Computed values

Ag3As11 (Cm), (001) in-plane biaxial strain of -2% | GGA-PBEsol (remark: doubtful: a label or description may not fit the structure that was computed) | mean in-plane stress σ∥ (positive = tensile) -1.448 GPa
Mo2S5SeSn (Cm), (001) in-plane biaxial strain of -3% | r2SCAN+rVV10 | mean in-plane stress σ∥ (positive = tensile) -3.511 GPa
Se3W (Pm-3m), (001) in-plane biaxial strain of +1.6% | vdW-DF-cx | mean in-plane stress σ∥ (positive = tensile) 2.501 GPa
rhombohedral BaBiO3 (R-3), +1.5% biaxial strain in the (11-20) plane | PET-MAD-S 1.6 (machine-learned potential) | mean in-plane stress σ∥ (positive = tensile) 1.912 GPa
CaGe3S4 (Pm), biaxially strained by +2.4% in the (010) plane, cell otherwise fixed | DFT-LDA | mean in-plane stress σ∥ (positive = tensile) 1.945 GPa
pyrochlore O7Sc2Si2, (111) in-plane biaxial strain of -3% | GGA-PBEsol | mean in-plane stress σ∥ (positive = tensile) -16.45 GPa
Sb2S2Se (R-3m), -2.25% biaxial strain in the (0001) plane | rVV10 | mean in-plane stress σ∥ (positive = tensile) -2.260 GPa
S5SeW2Zr (Cm), (001) in-plane biaxial strain of +2.25% | optPBE-vdW | mean in-plane stress σ∥ (positive = tensile) 2.080 GPa
BiTi2 (I4/mmm), (100) in-plane biaxial strain of +1% | HISS | mean in-plane stress σ∥ (positive = tensile) 1.269 GPa
Sn4SSeTe2 (R3m), +3.6% biaxial strain in the (11-20) plane | SOGGA | mean in-plane stress σ∥ (positive = tensile) 2.604 GPa
WO3 (P-421m), -2.25% biaxial strain in the (100) plane | r2SCAN+rVV10 | mean in-plane stress σ∥ (positive = tensile) -1.818 GPa
PtS6SnTi (R3), biaxially strained by +2.4% in the (0001) plane, cell otherwise fixed | r2SCAN+D3(BJ) | mean in-plane stress σ∥ (positive = tensile) 3.591 GPa
B2 HK, (001) in-plane biaxial strain of -2.4% | r2SCAN meta-GGA | mean in-plane stress σ∥ (positive = tensile) -1.443 GPa
O6Sc2Sr3 (I4/mmm), (001) in-plane biaxial strain of +2.4% | GGA-PBEsol | mean in-plane stress σ∥ (positive = tensile) 5.271 GPa
Bi2In2Sn (C2/m), (100) in-plane biaxial strain of -0.5% | GGA-PBEsol | mean in-plane stress σ∥ (positive = tensile) -0.394 GPa
F6In2Zr (P-3m1), biaxially strained by -3.6% in the (0001) plane, cell otherwise fixed | DFT-LDA | mean in-plane stress σ∥ (positive = tensile) -2.763 GPa
CGe2Si4Sn (Cm), (001) in-plane biaxial strain of -1.5% | r2SCAN meta-GGA | mean in-plane stress σ∥ (positive = tensile) -2.028 GPa
Ba2SSeTe2 (P1), (001) in-plane biaxial strain of -2.4% | GGA-PBEsol | mean in-plane stress σ∥ (positive = tensile) -1.288 GPa
ZrTe (P4/nmm), -2.4% biaxial strain in the (001) plane | r2SCAN+D3(BJ) | mean in-plane stress σ∥ (positive = tensile) -5.587 GPa
CdZnIn4O8 (R3m), +1.6% biaxial strain in the (0001) plane, other dimensions held | r2SCAN meta-GGA | mean in-plane stress σ∥ (positive = tensile) 5.449 GPa
K2NbO6Ta (Imm2), (010) in-plane biaxial strain of -1% | GGA-PBEsol (remark: doubtful: two programs disagree under PBEsol) | mean in-plane stress σ∥ (positive = tensile) -3.187 GPa
Ba3Ti2S6 (I4/mmm), -0.5% biaxial strain in the (001) plane | HSE06 hybrid DFT (remark: doubtful) | mean in-plane stress σ∥ (positive = tensile) -0.770 GPa
C3Si4Sn3 (R3m), biaxially strained by +3% in the (0001) plane, cell otherwise fixed | GGA-PBEsol | mean in-plane stress σ∥ (positive = tensile) 4.705 GPa
Ga2AlNP2 (P3m1), +2% biaxial strain in the (0001) plane | TM | mean in-plane stress σ∥ (positive = tensile) 4.176 GPa
BaSiF6 (Fm-3m), +4.5% biaxial strain in the (001) plane, other dimensions held | r2SCAN meta-GGA | mean in-plane stress σ∥ (positive = tensile) 3.965 GPa
Ba2Bi3PZn4 (C222), biaxially strained by +3% in the (001) plane, cell otherwise fixed | GGA-PBEsol | mean in-plane stress σ∥ (positive = tensile) 3.067 GPa
Mo2SSeTe2 (R3m), (0001) in-plane biaxial strain of -2.4% | r2SCAN+rVV10 | mean in-plane stress σ∥ (positive = tensile) -5.109 GPa
GeO4Si (Cc), (001) in-plane biaxial strain of -0.8% | rigid-ion Morse (force field) (remark: doubtful) | mean in-plane stress σ∥ (positive = tensile) -1.653 GPa
IrSnTe (P21/c), (001) in-plane biaxial strain of -1.5% | GGA-PBEsol | mean in-plane stress σ∥ (positive = tensile) -4.178 GPa
BiIn2SbTe6 (Pm), biaxially strained by +3% in the (001) plane, cell otherwise fixed | r2SCAN+D3(BJ) | mean in-plane stress σ∥ (positive = tensile) 2.405 GPa
MoO6TiV2 (R3), (11-20) in-plane biaxial strain of -2.4% | r2SCAN meta-GGA (remark: doubtful) | mean in-plane stress σ∥ (positive = tensile) -5.718 GPa
B2GaP3 (P3m1), (0001) in-plane biaxial strain of -1.6% | DFT-LDA (remark: doubtful: the k-mesh, or the interpolation on it, may be too coarse) | mean in-plane stress σ∥ (positive = tensile) -4.178 GPa